First-principles data

protolysis reaction HfF4(g) + HN(CH3)2(g) → Hf(N(CH3)2)F3(g) + HF(g) by collision-limit rate theory on ωB97M-V//ωB97X-D3(BJ) (remark: this method missed its lab check on rates; no saddle was found, and the real rate may be far lower; the pair may be trapped as a complex; a second search found a slower path, over a saddle) → log10 of an upper bound on the reaction probability per collision (100 °C, high-pressure limit) -14.5, log10 of an upper bound on the reaction probability per collision (200 °C, high-pressure limit) -11.5, log10 of an upper bound on the reaction probability per collision (300 °C, high-pressure limit) -9.6, log10 of an upper bound on the reaction probability per collision (400 °C, high-pressure limit) -8.2